| compound | symmetry | system | method | mean atomic volume [Å³/atom] |
|---|---|---|---|---|
| rhombohedral YNiZn4 intermetallic | R3m | - | WC | 15.3 |
| rhombohedral InAlSb2 (indium aluminum antimonide) | R3m | - | PET-OMat-S (machine-learned potential) | 33.2 |
| orthorhombic In3SbTe2 | Immm | at 0.5 GPa | r2SCAN+SOC | 29.1 |
| monoclinic V4C3 (vanadium carbide) | C2/m | - | PET-MAD-S 1.6 (machine-learned potential) | 9.8 |
| Cu2CdSiSeTe3 | Cm | -3% uniaxial strain along [100] | r2SCAN | 26.2 |
| In2Al3As5 | R-3m | - | r2SCAN | 20.1 |
| orthorhombic TiGeO4 | Pmn21 | - | PET-OMat-S (machine-learned potential) | 10.2 |
| trigonal Hf2SnS3Te3 | P3m1 | - | r2SCAN+rVV10 | 26.8 |